At the DFT-r2SCAN level, V2Rh9Zn (space group #123) shows a heat of formation of -0.3 eV per atom.
According to DFT-r2SCAN, V4Pt5Zn (space group #123) has a heat of formation of -0.6 eV per atom.
At the DFT-r2SCAN level, CaPd2Si (space group #62) shows a heat of formation of -0.8 eV per atom.
According to DFT-r2SCAN, Rb2KBiF6 (space group #225) has a heat of formation of -2.8 eV per atom.